First-principles data

* Al2STe2 (Imm2): PBEsol lowest optical phonon at the zone centre (negative if imaginary) 70.53 cm⁻¹, mean lattice thermal conductivity at 300 K 6.240 W/(m K), mean lattice thermal conductivity at 300 K with a single isotope of each element 6.433 W/(m K)
* PtAu3 (P4/mmm): EAM (force field) lowest optical phonon at the zone centre (negative if imaginary) 52.69 cm⁻¹
* CeFeGe3 (I4mm), at 7.5 GPa: r²SCAN lowest optical phonon at the zone centre (negative if imaginary) 114.3 cm⁻¹
* sodium bisulfide (NaHS) (P21/m): HSE06 lowest optical phonon at the zone centre (negative if imaginary) 81.32 cm⁻¹
* CdZnSSe (R3m): MACE-MPA-0 (machine-learned potential) lowest optical phonon at the zone centre (negative if imaginary) 26.37 cm⁻¹
* post-perovskite magnesium metagermanate (Cmcm), biaxial ε∥ = -2%, (010) plane: PBEsol lowest optical phonon at the zone centre (negative if imaginary) 121.9 cm⁻¹, mean electronic relative permittivity 3.927, long-wavelength refractive index (mean over directions) 1.982; vs expt.: unstrained MgGeO3 (phase not stated): refractive index 1.741 (at 589 nm, least principal value)
* Nb3Ir (Pm-3n), ε_biax = +1% in the (001) plane, all other strains zero: HSE06 lowest optical phonon at the zone centre (negative if imaginary) 118.5 cm⁻¹
* Ru2PtAl3 (Cmmm), at 3 GPa: PBEsol lowest optical phonon at the zone centre (negative if imaginary) 114.6 cm⁻¹
* Nb3Fe (Fm-3m): MACE-MPA-0 (machine-learned potential) lowest optical phonon at the zone centre (negative if imaginary) 189.7 cm⁻¹
* La5YAu4In2 (I4mm): PET-OMat-S (machine-learned potential) lowest optical phonon at the zone centre (negative if imaginary) 26.56 cm⁻¹
* TiCuZnAl (Pmmm), constrained to the TiAuZnAl lattice: r²SCAN lowest optical phonon at the zone centre (negative if imaginary) 107.7 cm⁻¹
* AuSnBi (P3m1): HSE06 lowest optical phonon at the zone centre (negative if imaginary) 79.33 cm⁻¹